Calculations on the gas-phase dissociation APTES → Si(OEt)3 + NH2CH2CH2CH2 (parent molecule: (3-aminopropyl)triethoxysilane) with B2GP-PLYP-D3(BJ)//ωB97X-D3(BJ) (remark: not checked against measurements) yield a ΔE_diss(0 K) of 3.96 eV. Calculations on the gas-phase reaction MoCpMe(CO)3 → MoCpMe(CO)2 + CO with PBE0-D3(BJ) yield an interatomic distance from molybdenum to the carbon atom of the leaving ligand in the reactant of 1.973 Å, a total WMBO to the leaving ligand of 1.03, a compliance-based force constant of the bond that breaks of 289 N/m, a net Bader charge on the leaving group in the reactant of -0.28 e and a D_e to unrelaxed fragments of 254 kJ mol⁻¹. Calculations on an ordered monolayer of the carboxylic acid C3H6O2 (R-COOH → RCOO* + ½ H2, R = ethyl) on pristine W(110) (molecules packed at 4.04 per nm², 2 to a cell) with BEEF-vdW on rev-vdW-DF2 geometries (remark: not checked against measurements) yield a SAM formation energy per molecule vs the unfunctionalized surface and gas-phase precursor (negative if exothermic) of -1.90 eV and a work function of the surface without the monolayer of 5.07 eV. With rev-vdW-DF2, we obtain for gaseous Sn2Cl4 in the saturated vapor over solid SnCl2 (chain structure, space group Pnma, 4 formula units per primitive cell) (remark: this method missed its lab check on differences between like compounds; melting and decomposition are ignored; the crystal's vibrations may need more k-points; this functional's sublimation energies depend on the pseudopotentials) a molar fraction at a saturation vapour pressure of 1 Torr of 0.048. With RPBE//rev-vdW-DF2, we obtain for the reaction 3 MoBr4(g) + 7 SiHCl3(g) + H2(g) → Mo3Si(s) + 6 SiBr2Cl2(g) + 9 HCl(g) (remark: this method missed its lab check, putting depositions too far uphill) a ΔE_elec of reaction of 0.78 eV, a reaction free energy at 200 °C with each gas at 1 bar of -1.35 eV, a reaction free energy at 300 °C with each gas at 1 bar of -1.78 eV and a reaction free energy at 400 °C with each gas at 1 bar of -2.20 eV. With PBEsol ΔSCF on HSE06 geometries, we obtain for a Si atom (bonded to 1 O at 1.62 Å and 3 Si at 2.38 to 2.45 Å; 0.4 Å into the Si from the interface) in a stack of HfSiO4 on Si(001) (remark: atoms' shifts narrowly missed their lab check; one small model of the interface; the frozen core made Si's shifts 12% too large in test molecules) a silicon 2p binding energy minus its average over the interior of the Si layer of 0.73 eV, a ΔE_B(Si 2p, initial state) relative to the Si interior mean of 0.47 eV and a screening contribution to the Si 2p binding energy shift relative to the average in the interior of the Si layer of 0.26 eV. With LDA on rescaled PBEsol geometries, we obtain for the NiSi2 (2 2 3) surface (fluorite structure, unreconstructed, terrace ending in a whole Si-Ni-Si layer, vicinal to (111), lowest-energy edge termination in PBEsol at midway chemical potentials, whose least coordinated atom is Si with 5 neighbours, stoichiometric) (remark: not checked against measurements) a surface energy γ of 1.47 J/m2. Calculations on a short-circuited Pt(111)/Hf0.5Zr0.5O2(111)/Pt(111) capacitor with the film in the ferroelectric Pca2_1 phase (6 cation layers thick, ordered alloy, fcc Pt strained to match the film, abrupt interfaces, single domain, polarization relative to cubic fluorite) with TASK on r2SCAN+rVV10 geometries (remark: not checked against measurements; an electrode reconstructed) yield an internal electric field along the film normal (positive along the polarization) of 0.0 MV/cm. Calculations on Ti(CH3)Cl3 adsorbed on the Al-terminated (110) surface of γ-TiAl with optB88-vdW//rev-vdW-DF2 (remark: the same calculation in rev-vdW-DF2 missed its lab check) yield a binding energy to the surface (negative if bound) of -2.39 eV and a formation energy w.r.t. Ti(s) + CH4(g) + HCl(g) + H2(g) of -5.56 eV. Calculations on Pt on the Ga site in GaN (charge state 0, 3 unpaired spins) with PBEsol yield a Pt–N distance to the 4 nearest N neighbors of 2.09 Å and a longitudinal force constant Φ_L(Pt–N) for the 4 N atoms nearest to Pt of 6.5 eV/Å². With HSE06 on r2SCAN geometries, we obtain for a Zn atom (bonded to 4 O at 1.91 to 2.02 Å) in InGaZnO4 with an amorphous structure (non-defective cell, melt-quench realization 2) (remark: such values missed their lab check; a learned potential made the glass) a ⁶⁷Zn C_Q of 21.9 MHz. With rev-vdW-DF2, we obtain for ZrCp(NMe2)3 adsorbed on bare Ir(111) (coverage 0.98 per nm², reacted: split into ZrC9H17N2 (on Ir) and C2H6N (on Ir), 1 Zr-N bond opened) (remark: the same calculation in r2SCAN+rVV10 missed its lab check; other products may be lower) a reactive chemisorption energy, gas-phase reference (negative = exothermic) of -2.94 eV. Calculations on HfO2:Ce (Pca2₁, Ce on 6.25% of cation sites) ((001) layer, -1% biaxial strain, one quasi-random Hf30Ce2O64 structure, lowest polarization-inversion path found with no constraint on the path, 32 formula units) with r2SCAN+rVV10 (remark: not checked against measurements) yield an energy barrier for polarization reversal of 39.1 meV per formula unit. Calculations on Br atom loss from gaseous TiClBr2 to form TiClBr with r2SCAN-D4//ωB97X-D3(BJ) (remark: not checked against measurements) yield a ΔE_diss(0 K) of 4.03 eV. Calculations on an isolated pair of neutral F and Ta atoms (lowest electronic state found, classical scattering by the repulsive part of the potential, F striking Ta at rest, by laboratory energy) with scalar-relativistic r2SCAN (remark: not checked against measurements) yield a nuclear contribution to the stopping cross section at 110 eV of 54.9 eV Å², a nuclear contribution to the stopping cross section at 331 eV of 103 eV Å², a nuclear contribution to the stopping cross section at 1105 eV of 183 eV Å² and a nuclear contribution to the stopping cross section at 3315 eV of 271 eV Å². Calculations on gaseous TaCl2Br2 (name: dibromodichlorotantalum) with ωB97M-V without VV10//ωB97X-D3(BJ) (remark: not checked against measurements) yield an isotropic static electronic polarizability of 17.2 Å3. Calculations on the reaction CH3OH* → CH3* + OH* on Mo(110) with harmonic transition-state theory on r2SCAN+rVV10//rev-vdW-DF2 (remark: the same calculation in rev-vdW-DF2 missed its lab check on barriers; a lower path, on which other bonds change too, may exist) yield a log10 of the forward rate constant in s⁻¹ at 200 °C of 2.2, a log10 of the forward rate constant in s⁻¹ at 300 °C of 4.2, a log10 of the forward rate constant in s⁻¹ at 400 °C of 5.5, a lg(k_rev/s⁻¹) at 300 °C, site-normalised, unit coverages of -14.9 and a log10 of the reactive sticking coefficient at 300 °C of -3.8. With PBEsol, we obtain for polar orthorhombic (Pca21) ZrO2 with Se on 1.56% of the anion sites (fully relaxed Zr32O63Se supercell, single-domain, x_1 along the long axis and x_3 along P, with P referenced to fluorite) (remark: not checked against measurements) a 33 component of the piezoelectric strain tensor d of -2.7 pm/V, a 31 component of the piezoelectric strain tensor d of -2.3 pm/V, a 32 component of the piezoelectric strain tensor d of -3.3 pm/V, a 15 component of the piezoelectric strain tensor d of -3.3 pm/V, a 24 component of the piezoelectric strain tensor d of 10.5 pm/V and an effective thin-film piezoelectric constant d33,f, clamped in plane, along c of -4.53 pm/V. Calculations on the gas-phase ligand exchange Ru(Me-amd)2(CO)2 + BH3 → RuH(Me-amd)(CO)2 + BH2N(C(CH3)(NCH3))(CH3) (Me-amd: N,N'-dimethylacetamidinate) with ωB97M-V//ωB97X-D3(BJ) (remark: not checked against measurements) yield a relative enthalpy ΔH of the singlet TS in step 2 of 2 at 298 K (separated reactants as zero) of -82.1 kJ mol⁻¹. Calculations on a Zn atom (bonded to 4 O; 3.67 Å from the defect) at interstitial H (charge -1; as H on metal; nearest metals Zn at 1.6 Å, In at 2.3 Å, In at 2.6 Å, Ga at 3.4 Å and In at 3.6 Å) in amorphous In-Ga-Zn oxide (In:Ga:Zn = 2:2:1) with LAK on r2SCAN geometries (remark: such values missed their lab check; a learned potential made the glass; usually not the lowest form at this charge) yield a ⁶⁷Zn C_Q of 31.0 MHz. Calculations on an isolated 0.67 nm thick (010) slab of NiSi (space group Pnma, #62) ([100] transport, 4 ML slab, 300 K) with PBEsol on rescaled r2SCAN geometries (remark: not checked against measurements) yield a conductance per unit width in the ballistic limit (Fermi energy shifted by -0.2 eV) of 5.22 G₀/nm, a conductance per unit width in the ballistic limit (Fermi energy shifted by -0.1 eV) of 5.84 G₀/nm, a conductance per unit width in the ballistic limit (Fermi energy shifted by +0.1 eV) of 5.51 G₀/nm and a conductance per unit width in the ballistic limit (Fermi energy shifted by +0.2 eV) of 4.91 G₀/nm. With ωB97M-V/SMD//B3LYP-D4 with no outer waters, we obtain for the aqueous conversion of [Ga(OH)3(H2O)2] (trigonal bipyramidal, singlet) to [Ga(OH)3(H2O)] (tetrahedral, singlet) (reaction balanced with liquid water) (remark: not checked against measurements) a standard Gibbs free energy change at 25 °C of -7.8 kJ mol⁻¹. Calculations on the reaction AlH(N(CH3)3)* → AlH* + N(CH3)3* on Cu(111) with RPBE//rev-vdW-DF2 (remark: this method puts whole depositions too far uphill) yield a reaction energy relative to isolated adsorbed species, without coadsorbate interactions of 0.56 eV. Calculations on gaseous CoClBr (name: bromochlorocobalt) with binary-encounter-Bethe (BEB) theory on Hartree-Fock orbitals with an ωB97M-V threshold (remark: not checked against measurements; Hartree-Fock's electronic state may differ from DFT's) yield a total EI cross section (12 eV) of 0.229 Å², a total EI cross section (15 eV) of 1.68 Å², a total EI cross section (20 eV) of 4.11 Å², a total EI cross section (30 eV) of 7.07 Å², a total EI cross section (50 eV) of 9.37 Å² and a total EI cross section (70 eV) of 9.75 Å². Calculations on defect complex of an oxygen vacancy and an added sulfur atom near the a-SiO2/a-InGaZnO4 heterointerface (d_int = 0.8 Å (in a-InGaZnO4, from interface #1)) with HSE06 (remark: one site in one model; the glass itself may hold the carrier; this method missed its lab check) yield a (+2/0) charge transition level above the VBM of amorphous InGaZnO4 of 1.81 eV. With HSE06 on r2SCAN geometries, we obtain for 7.6×10²⁰ cm⁻³ Sn-doped SiC (polytype 3C, F-43m, C-site dopant fraction 1.56%) (periodic charge-neutral doping, pristine r2SCAN lattice constants, SOC not included) (remark: not checked against measurements) a number of free charge carriers in the host bands per impurity atom of 0.00 and a calculated bandgap of the undoped material of 2.223 eV. Calculations on the gas-phase reaction SnI4 → SnI3 + I with r2SCAN-D4//PBE0-D3(BJ) yield a BDE at 298 K of 205.4 kJ mol⁻¹. With r2SCAN+rVV10, we obtain for SiHCl3 adsorbed on unpassivated, adsorbate-free p(2x2) Ge(100) with asymmetric surface dimers (1.28 nm² supercell) a shortest Cl–Ge distance between the molecule and the surface (Cl in the molecule, Ge in the surface) of 2.95 Å. With HSE06-D3(BJ)//r2SCAN+rVV10, we obtain for dimethylbis(methylcyclopentadienyl)hafnium adsorbed on a full inhibitor layer of (dimethylamino)trimethylsilane (bound by SiMe3(NMe2) + H* → SiC3H9* + C2H7N; 2.5 per nm²) on amorphous HfO2 with 6.7 OH per nm² (1.19 nm² cell) (remark: not checked against measurements; one patch of a glass that a learned potential made) an energy of molecular adsorption, with negative values meaning bound of -0.90 eV. Calculations on gaseous Ru(CO)(CNMe) (name: carbonyl(methyl isocyanide)ruthenium) with r2SCAN-D4//ωB97X-D3(BJ) (remark: not checked against measurements; lacks the spin-orbit correction) yield a VDE of the anion of 1.65 eV. With PBEsol (partly with r2SCAN force constants) + T-matrix and Boltzmann transport, we obtain for a substitutional Ag impurity in C (space group Fd-3m, #227) (charge q = 0, 2S = 3, n_def = 1×10²⁰ cm⁻³) (remark: the same calculation in r2SCAN missed its lab check; leaves out scattering by the defect's spin or reorientation; from a small supercell, whose images affect the defect strongly) a κ_L (300 K, defect mass perturbation only) of 539 W m-1 K-1 and a κ_L (300 K, defect IFC perturbation only) of 823 W m-1 K-1. With PBEsol + Boltzmann transport with a constant relaxation time, we obtain for ScAg2 (space group I4/mmm, #139) (r2SCAN lattice parameters and atomic positions) (remark: the same calculation in r2SCAN missed its lab check on Hall coefficients for a constant mean free path; the mean Hall coefficient's sign depends on the scattering that is assumed) a low-field Hall coefficient R_0 for H ∥ a at T = 295 K of -2.99 ×10⁻¹⁰ m³/C, a normal Hall coefficient at 295 K in a weak magnetic field parallel to c (negative for n-type conduction) of 1.23 ×10⁻¹⁰ m³/C and a low-field ordinary Hall constant at 295 K, averaged over field directions (positive if hole-like) of -1.58 ×10⁻¹⁰ m³/C.